Simulation summary

ScF3(100) surface at a six-coordinate site, ligand transfer F* + AlCl(CH3)2 → CH3* + AlFCl(CH3), which hands CH3 to a top Sc atom (originally bonded to 6 F), 1.62 nm² surface cell / ωB97M-V//r2SCAN+rVV10 (remark: not checked against measurements) / energy of the most strongly bound state found relative to the separated reactants -2.73 eV / energy of the separated products relative to the most strongly bound state found 3.38 eV
cation-codoped polar orthorhombic ZrO2 containing La (12.5% of cation sites) and Mo (6.25% of cation sites), zero external stress, one Zr26La4Mo2O64 SQS supercell, one domain, index 1 for the long axis and 3 for the polar axis, pointing along P relative to fluorite / PBEsol (remark: not checked against measurements) / piezoelectric stress constant e33 -1.89 C m⁻² / piezoelectric stress constant e31 -1.98 C m⁻² / piezoelectric stress constant e32 -1.44 C m⁻² / piezoelectric stress constant e15 -0.16 C m⁻² / piezoelectric stress constant e24 0.79 C m⁻²
amorphous oxide with a metal composition of In:Ga:Zn = 3:1:1, O atom (bonded to 3 In and 1 Zn at 2.10 to 2.24 Å), quenched sample no. 5, free of defects / r²SCAN (remark: such values missed their lab check; a learned potential made the glass) / ¹⁷O QCC (C_Q) -1.86 MHz / quadrupolar asymmetry parameter η_Q 0.77
uncovered (111) face of aluminum, band of the umbrella of CH3 bonded to N (one mode per cell) at the reacting site before the step SiMe3* → SiMe2* + Me* (earlier: SiMe3(NMe2) dissociates at its bond to NMe2), cell area 1.1 nm² / rev-vdW-DF2 (remark: not checked against measurements) / per-cell infrared absorption intensity for light polarized normal to the surface 0.0 km/mol
HfO2/SiO2 on strained Si0.75Ge0.25(001) with the in-plane lattice constant of Si, Si vacancy with added H (charge 0; spin moment 1 μB; 2.7 Å into the Si0.75Ge0.25 from the Si0.75Ge0.25/SiO2 interface at the channel's upper face; nearest its centre are H at 0.6 Å, Si at 2.0 Å and Si at 2.2 Å) in a stack / PBEsol on HSE06 geometries (remark: atoms' shifts narrowly missed their lab check; one small model of the interface; the alloy is an ordered stand-in) / initial-state Si 2p BE shift due to the defect for the atom with the higher of 2 distinct values 3.6 Å from its center 0.36 eV / defect-induced initial-state Si 2p CLS of a single atom at 3.7 Å from the centre of the defect -0.10 eV / defect-induced initial-state Ge 2p CLS of a single atom at 3.7 Å from the centre of the defect 0.08 eV / defect-induced initial-state Si 2p CLS of a single atom at 3.8 Å from the centre of the defect 0.07 eV / defect-induced initial-state Si 2p CLS of a single atom at 3.9 Å from the centre of the defect 0.03 eV / initial-state ΔBE(Si 2p) due to the defect (avg. of 2 atoms, 4.1 Å from defect center) -0.11 eV
quartz (SiO2) (space group #154), nearest-neighbor Ga_Si–C_O pair, most stable geometry for each charge state / HSE06 (remark: the pair may not be bound; the supercell may bias an open shell's anisotropy; depends on the cell's size; not checked against measurements) / P_min (q = -2, E_F at VBM), lowest principal value of the elastic dipole tensor P_ij (P > 0 for expansion) -15.2 eV / middle of the three eigenvalues of the elastic dipole P, charge state q = -2, Fermi level pinned at the VBM, P > 0 for expansion 3.8 eV / P_max(q = -2, E_F = E_VBM), largest eigenvalue of the elastic dipole tensor (positive = expansion) 7.6 eV
amorphous oxide with a metal composition of In:Ga:Zn = 2:1:1, O atom (bonded to 2 In and 2 Zn; 2.92 Å from the defect) at an O vacancy with one H 2.6 Å away (charge -1; as H on metal; the missing O was bonded to 1 In, 1 Ga and 2 Zn; the metals nearest to the vacant site are Ga at 1.6 Å, In at 1.7 Å, Zn at 2.2 Å, Zn at 2.3 Å and Zn at 3.6 Å) / LAK on r2SCAN geometries (remark: such values missed their lab check; a learned potential made the glass; metals trap two of the electrons, and in HSE06 such forms are almost never as stable as charge +1) / ¹⁷O QCC (C_Q) 2.33 MHz
oxidation in aqueous solution of the Si-Si bond in SiF-Si at a corner atom of a ten-silicon-atom cage capped with H, mimicking a (111) face, by HO2⁻ ions, 3 additional explicit water molecules, 1 M etchant, stepwise oxidation / LC-ωPBE-D3(BJ)/SMD//B3LYP-D4 (remark: this method missed its lab check; the change with temperature is unreliable) / log10 of the Eyring rate constant per bond (s⁻¹) at 80 °C and 1 M etchant 1.4